Calculated properties

1. ordered Hf$_{0.5}$Ti$_{0.5}$VO$_{4}$ (P1, triclinic): r²SCAN (remark: doubtful: it includes the strain energy of another functional's geometry) mixing energy relative to TiVO$_{4}$ and HfVO$_{4}$ in the Pc structure -5.482 meV atom⁻¹